| compound | space group | lab value | method | remark | energy of formation [eV/atom] |
|---|---|---|---|---|---|
| hexagonal Nb2CoAl3 | P63/mmc | - | r2SCAN | - | -0.48 |
| monoclinic ZnCdW2Se8 | P2 | - | PBEsol | - | -0.18 |
| ZnWN2 | P63/mmc | - | PET-OMat-S (machine-learned potential) | - | -0.29 |
| KNO2 | P21/c | KNO2 (phase not stated): formation enthalpy = -88.5 kcal/mol (298 K) | PBEsol | - | -1.01 |
| rhombohedral Cu5Sn | R32 | - | r2SCAN+SOC | - | 0.05 |
| orthorhombic Ca2Pd2Cu | Fdd2 | - | HSE06 | doubtful: it includes the strain energy of another functional's geometry | -0.63 |
| orthorhombic Pd8CuSi2 | Immm | - | PBEsol | - | -0.44 |
| shandite-type Rh3In2S2 | - | - | rev-vdW-DF2 | - | -0.57 |
| orthorhombic CoNi | Pnma | - | PBEsol | - | -0.01 |
| monoclinic Ta4TiVO12 | Cm | - | BEEF-vdW | doubtful: it includes the strain energy of another functional's geometry | -2.74 |
| monoclinic CuWS4 | C2/c | - | r2SCAN+rVV10 | - | -0.35 |
| tetragonal MgLa2P2 | P4/mbm | - | optB86b-vdW | doubtful: it includes the strain energy of another functional's geometry | -1.23 |